First-principles data

Task: estimate the DFT-PBE result for PbCdTe2 (lead cadmium telluride) (space group C2/m, no. 12).
Answer: bulk modulus 46 GPa

Task: estimate the r2SCAN+rVV10 result for rock salt cadmium(II) selenide (remark: doubtful).
Answer: DOS within ~0.2 eV of E_F 0.066 states/eV per atom